Calculated properties

Ge3Si5 (Amm2, #38) | GFN1-xTB (tight binding) | VRH shear modulus G 41.19 GPa | E_Hill 105.4 GPa | polycrystalline Poisson's ratio ν (Hill average) 0.279 | empirically predicted hardness HV 6.220 GPa | polycrystalline P-wave velocity 6.421 km s⁻¹ | polycrystalline transverse sound velocity 3.555 km s⁻¹
Mn2NiZn (P4/mmm) | SevenNet-0 (machine-learned potential) | VRH shear modulus G 49.39 GPa | E_Hill 130.9 GPa | second-order elastic constant C11 200.6 GPa | second-order elastic constant C12 136.7 GPa | second-order elastic constant C13 78.33 GPa | second-order elastic constant C33 162.9 GPa
TiMo5Co4Si6 (Amm2) | SevenNet-l3i5 (machine-learned potential) | VRH shear modulus G 62.21 GPa | E_Hill 169.5 GPa | frequency of the highest optical mode at Γ in the computed cell 490.1 1/cm | energy relative to the composition-weighted average of Ti3Co2Si3 and Mo3Co2Si3 in their Cmcm forms -4.305 meV/atom
Ge4ScTa (F222, #22) | MACE-MPA-0 (machine-learned potential) | VRH shear modulus G 81.99 GPa | E_Hill 205.7 GPa